| compound | symmetry | theory | result |
|---|---|---|---|
| TaNbO5 | Pnma | r²SCAN+SOC | valence spin splitting 0.00 meV; valence spin splitting coefficient α 0.00 eV Å; conduction spin splitting 0.00 meV; conduction spin splitting coefficient α 0.00 eV Å |
| BaMgIn | Pnma | r²SCAN | resistivity times mean free path along worst axis 27.9 ×10⁻¹⁶ Ω m² |